| compound | system | theory | remark | binding energy offset of the hafnium 4f7/2 photoemission peak from the substrate's own peak [eV] |
|---|---|---|---|---|
| clean m-HfO$_2$($\bar{1}$11) | Hf atom (bonded to 4 Cl, and to 2 O of the surface) of intact adsorbed HfCl4, surface coverage 0.76 nm⁻² | PBEsol ΔSCF on r2SCAN+rVV10 geometries | its lab check passed, but had no case like this; partly dissociated, with a bond stretched by over 18%; less sure for a transition metal in a compound | 0.67 |